Computed values

Cu4Zn3Al2 (10-10) (P-3m1), 10.8 Å thick layer
functional: r2SCAN+rVV10
density of states within about 0.2 eV of the Fermi level: 0.308 states/eV per atom

MnAl2Ge (001) (Cmcm), 11.8 Å thick layer
functional: DFT-HSE06
density of states within about 0.2 eV of the Fermi level: 0.388 states/eV per atom
spin polarisation near the Fermi level: -15.68 %
largest spin moment on one atom: 3.005 μB